Calculated properties

Calculations on wurtzite ZnS (space group P63mc) with DFT (r2SCAN) yield a calculated band gap E_g of 2.82 eV. Experimentally, it has a band gap of 3.91 eV (2H, 2 K, gap at Gamma).
With PET-OMat-S (machine-learned potential), we obtain for the Hf-Nb-Ga compound HfNbGa₄ (space group Pmmm) an average volume per atom of 17.3 Å3/atom.
With revPBE, we obtain for the Mg-Pd-Cu compound Mg₃PdCu₈ (space group P-4m2) (+6.75% shear strain between [100] and [001]) an electronic DOS in a window of about ±0.4 eV centered on the Fermi energy of 0.350 states/eV per atom.
With Stillinger-Weber (force field), we obtain for a sheet of MoTe2 (-1.2% biaxial strain in its plane) an energy relative to the unstrained structure of 3.690 meV/atom and an avg. in-plane σ_2D (tension > 0) of -1.354 N/m.